Simulation summary

compound & space group & functional & remark & result \\
\hline
Sn$_3$Te & P4/mmm, No. 123 & HSE06 & doubtful: it includes the strain energy of another functional's geometry & formation energy from the elements 0.0 eV per atom \\
SrCdSb$_2$ & P4/nmm, No. 129 & LC-ωPBE & - & average volume per atom 29 A^3/atom \\